We ran SCAN on a neutral C-on-Si antisite (next to 4 Ge) in Si3CGe2 in P3m1 (24-atom cell, from the pure elements) (remark: doubtful: it includes the strain energy of another functional's geometry) and found that its ΔEf is 1.27 eV.
When a hafnium-on-zirconium substitution in ZrTi3N4 in Pm-3m, #221 (substitution level 1/4) is calculated with DFT (LDA), the N(E) within ~0.4 eV of EF is 0.426 states/eV per atom.
When Ca3La3Cd2 in R-3m is calculated with DFT-PBEsol, the density is 5.058 g/cm³, the mean nearest-neighbour distance is 3.492 Å, the unit-cell parameter a is 6.984 Å, the c-axis lattice parameter is 17.76 Å and the Cd–neighbour distance averaged over the 12 closest atoms is 3.537 Å.
We ran DFT-r2SCAN on Cd2PI in P3m1, #156 and found that its E_f is -0.37 eV atom⁻¹.
When In6TeSe2S3 in Cm, #8 is calculated with PBE+D3(BJ), the Se–neighbour distance averaged over the 3 closest atoms is 2.638 Å and the Te–neighbour distance averaged over the 3 closest atoms is 2.810 Å.
We ran PET-OMAD-S (machine-learned potential) on neutral boron in an interstitial position in TaSiAs in P4/nmm, #129 (+1% biaxial (001) strain, 24-atom supercell, elemental reference states) and found that its ΔEf is 2.47 eV.
When a neutral Se vacancy (site 2 of 2) in gamma-InSe in R3m (under -0.5% of biaxial strain in the (0001) plane, 28-atom cell) is calculated with PBE+D3(BJ), the average outward displacement of the defect's nearest neighbors is -0.332 Å and the largest atomic shift in the host crystal is 0.380 Å.
When the Heusler FeCo2Ge (110) surface (6.0-Å-thick slab) is calculated with DFT-PBE, the calculated band gap is 0.00 eV.